Computed values

oxygen vacancy near the SiO2/Si(001) interface, a-SiO2 side of interface 1, d = 1.1 Å; HSE (remark: one site in one model; one charge is only metastable; this method missed its lab check); thermodynamic transition level ε(+2/0) relative to the Si valence band maximum: -0.67 eV; thermodynamic transition level ε(+1/0) relative to the Si valence band maximum: -1.91 eV